Calculated properties

optB88-vdW//rev-vdW-DF2 gives the net reaction Mo(CH2CHCHCH2)3(gas) + 6 N2H4(gas) → Mo(solid) + 12 HCN(gas) + 15 H2(gas) (remark: this method missed its lab check, putting depositions too far uphill) an electronic reaction energy ΔE_r of 12.08 eV, a ΔG at 200 °C with each gas at 1 bar of -5.35 eV, a ΔG at 300 °C with each gas at 1 bar of -8.15 eV and a ΔG at 400 °C with each gas at 1 bar of -11.00 eV. RPBE//r2SCAN+rVV10 gives the reaction Si-H* + SiH3(NiPr2) → Si-SiH3* + HNiPr2 (ligand exchange on a hydrogen-ended surface) on Si(100)-(2×1)-H with singly H-terminated dimer atoms (1.18 nm² cell) (remark: not checked against measurements) an adsorption energy of the reactant before it reacts (negative values mean binding) of 0.31 eV, an energy of reaction between isolated reactants and isolated products of -0.12 eV, a ΔE_rxn from the separated reactants to the adsorbed products, prior to desorption of 0.27 eV and an energy cost of desorbing the gaseous product from the surface of -0.39 eV. r2SCAN+rVV10 gives the reaction O-H* + Ru(tmm)(CO)3 → O-Ru(CO)3(tmm·H)* (Ru(tmm)(CO)3 = tricarbonyl(trimethylenemethane)ruthenium) on amorphous HfO2 with 6.7 OH per nm² (1.19 nm² cell) (remark: this method missed its lab check on barriers; one patch of a glass that a learned potential made) an E_a from the adsorbed state of 1.16 eV and a transition-state energy relative to the separated reactants of 0.29 eV. PBEsol predicts that a single Ti adatom on bare GaN(10-10) (unreacted with the surface) (remark: the same calculation in r2SCAN+rVV10 missed its lab check) has a single-atom adsorption strength relative to the gas-phase atom (higher = more strongly bound) of 4.96 eV.